When a top Zr atom (originally bonded to 6 F) carrying 1 HCOO (the surface has 1 F fewer) on ZrF4(-111) in the β phase (1.80 nm² cell) is calculated with r2SCAN+rVV10, the atomic charge of Zr from Bader analysis is 2.85 e, the summed ligand Bader charge is -0.65 e, the Δz of the Zr atom (positive outward) is 0.13 Å, the minimum bond length of the Zr atom to the surface is 2.08 Å and the number of surface atoms still bonded to the Zr atom is 4.

When an isolated neutral Y–In atom pair (lowest electronic state found) is calculated with scalar-relativistic r2SCAN, the HOMO eigenvalue at an interatomic distance of 0.7 Å is -3.41 eV, the HOMO eigenvalue at an interatomic distance of 0.8 Å is -3.41 eV, the HOMO eigenvalue at an interatomic distance of 0.9 Å is -3.40 eV, the HOMO eigenvalue at an interatomic distance of 1 Å is -3.39 eV, the HOMO eigenvalue at an interatomic distance of 1.1 Å is -3.36 eV and the HOMO eigenvalue at an interatomic distance of 1.2 Å is -3.33 eV.

We ran r²SCAN on heavily doped InP (F-43m) with 3.12% substitution of In by C ([C] = 6.1×10²⁰ cm⁻³) (periodic array of neutral dopants, at the undoped r2SCAN+rVV10 lattice, site symmetry 3m, no spin-orbit coupling) (remark: not checked against measurements) and found that its computed undoped host band gap is 1.083 eV.

We ran LAK ΔSCF on r2SCAN geometries on an O atom (of a hydroxyl; neighbours Ga at 1.95 Å (which has 5 O), In at 2.29 Å (5 O); H at 0.972 Å; 0.97 Å from the defect) at interstitial H (charge -1; as a hydroxyl; nearest metals Ga at 2.4 Å, In at 2.5 Å, In at 2.8 Å, Ga at 2.9 Å and Ga at 3.0 Å) in amorphous In-Ga oxide (In:Ga = 1:2) (remark: a learned potential made the glass; it may ionize in a larger cell; metals trap two of the electrons, and in HSE06 such forms are almost never as stable as charge +1; without the cell's charged background, about 0.2 eV higher per unit of positive charge) and found that its O 1s core-level binding energy shift relative to the O average in the defect-free film is 1.28 eV.

When a C atom (bonded to 1 H at 1.08 Å and 3 C at 1.52 to 1.53 Å; 0.8 Å into the diamond from the interface) in a stack of SiO2 on diamond(111) is calculated with HSE06 (remark: one small model of the interface), the ground-state IAO charge of C is -0.16 e.

We ran r2SCAN-D4/SMD//B3LYP-D4 on Si–O bond cleavage in SiH3–OSiH3 (hydrogen silsesquioxane cluster model) by HF with H3O⁺ in aqueous solution (3 further explicit waters, etchant at 1 mol/L, its parts already together, associative path) (remark: this method missed its lab check; the change with temperature is unreliable) and found that its log10 of the pseudo-first-order Eyring rate constant per bond in s⁻¹ at 80 °C and 1 mol/L preassociated etchant is 3.5.

We ran HSE06 on r2SCAN+rVV10 geometries on P21/c ZrO2 with 18.8% of the cations replaced by Sc, charge-balanced by O vacancies at 4.69% site concentration (stress-free, one quasi-random Zr26Sc6O61 cell) (remark: not checked against measurements) and found that its computed band-gap energy (counting any defect levels) is 5.26 eV.

We ran GGA-PBEsol on Ruddlesden-Popper Ca4Sn3O10 (stress-free, space group P21/c, the ideal Ruddlesden-Popper cell's axes a ≤ b, single domain at 0 K and fixed strain) (remark: the Ruddlesden-Popper cell can't hold tilts that may lower it) and found that its total (electronic + ionic) dielectric constant along a is 14.8, its zero-frequency dielectric constant for E ∥ b is 14.8 and its static dielectric constant along c is 16.6.